1. amorphous SiO2 with 4.1×10¹⁴ OH/cm², reaction [C4H11O2Si]* + Ru(tmm)(CO)3 → [C4H11O2Si]Ru(tmm)(CO)2* + CO (Ru(tmm)(CO)3 = tricarbonyl(trimethylenemethane)ruthenium) at a full inhibitor layer of butyltrihydroxysilane (bound by Si(nBu)(OH)3 + H* → SiC4H11O2* + H2O; 2.8 per nm²), lateral cell area 1.45 nm², under 10 Pa of gas: transition-state theory on ωB97M-V//r2SCAN+rVV10 (remark: not checked against measurements; an unconfirmed saddle; one patch of a glass that a learned potential made; the slab has a lower form; with estimated vibrations) Arrhenius parameter Ea for the rate constant from the adsorbed state at 250 °C 1.54 eV, decadic logarithm of the rate coefficient in s⁻¹ for reaction out of the adsorbed state at 250 °C -2.9, decadic logarithm of the reverse reaction rate constant, k in s⁻¹, at 250 °C 7.7, log10 of the reaction probability at 250 °C -14.2